Task: estimate the r2SCAN+rVV10 result for HfCl$_{2}$F$_{2}$ (space group P2/c, no. 13).
Answer: formation energy relative to the convex hull 92 meV atom⁻¹, crystal binding energy relative to isolated atoms 5.27 eV atom⁻¹, crystallographic density D$_{x}$ 4.27 g/cm3 and SOC-corrected formation energy -3.048 eV atom⁻¹